Computed values

| Crystal | Space group | Case | Functional | Remark | Result |
|---|---|---|---|---|---|
| Ag₈Au₂InSb | C2/m, #12 | - | r²SCAN | - | shortest Au–neighbor distance in the first coordination shell 2.928 angstrom; d_max from Au to its first coordination shell 3.038 angstrom |
| Au₄H₄S₃Se | Cm, #8 | - | r2SCAN+D3(BJ) | - | shortest Au–neighbor distance in the first coordination shell 2.304 angstrom; d_max from Au to its first coordination shell 2.417 angstrom |
| δ-AuSn | - | [1-100] axis strained uniaxially by +2% | r²SCAN | doubtful: the k-mesh, or the interpolation on it, may be too coarse | shortest Au–neighbor distance in the first coordination shell 2.787 angstrom |
| AsAuO₂ | P2₁/m, #11 | - | GGA-PBEsol | - | shortest Au–neighbor distance in the first coordination shell 2.042 angstrom; d_max from Au to its first coordination shell 2.061 angstrom |